DFT results

When Pmc21 ScAlN2(010) [wurtzite (10-10)] on I4/mmm Ca4Sb2O(001) is calculated with r2SCAN+rVV10 with HSE06 band edges, the valence offset (film less substrate) is -2.00 eV and the conduction offset (film less substrate) is 0.84 eV.

When tetragonal AlInP2 (100) [zincblende (110)] covered by chalcopyrite MgGeAs2 (110) is calculated with r2SCAN+rVV10 with dielectric-dependent hybrid r2SCAN band edges (remark: not checked against measurements), the valence offset (film less substrate) is 0.34 eV and the conduction offset (film less substrate) is -0.35 eV.

We ran r2SCAN+rVV10 with HSE06 band edges on P21/c As2Se3(010) on Pbam PbZrO3(100) and found that its valence offset (film less substrate) is 0.74 eV and its conduction offset (film less substrate) is -0.83 eV.

We ran r2SCAN+rVV10 with HSE06 band edges on trigonal BaMg2Bi2 (0001) covered by fluorite CaF2 (111) and found that its valence offset (film less substrate) is -7.67 eV and its conduction offset (film less substrate) is 1.26 eV.

When Fd-3m Ge(110) on P-4m2 AlGaAs2(100) [zincblende (110)] is calculated with HSE06 (remark: not checked against measurements), the valence offset (film less substrate) is 0.93 eV and the conduction offset (film less substrate) is -0.12 eV.

When R-3m B6As(10-11) on F-43m DyNiSb(110) is calculated with r2SCAN+rVV10 with HSE06 band edges (remark: 4f levels left out), the valence offset (film less substrate) is -2.11 eV and the conduction offset (film less substrate) is 0.85 eV.

When ferroelectric orthorhombic ZrO2 (110) covered by cubic CuI (110) is calculated with r2SCAN+rVV10 with HSE06 band edges, the valence offset (film less substrate) is 2.77 eV and the conduction offset (film less substrate) is -0.18 eV.

We ran r2SCAN+rVV10 with dielectric-dependent hybrid r2SCAN band edges on tetragonal InGaAs2 (112) [zincblende (110)] covered by cubic GaSb (110), fit 2 (remark: not checked against measurements) and found that its valence offset (film less substrate) is 0.58 eV and its conduction offset (film less substrate) is 0.56 eV.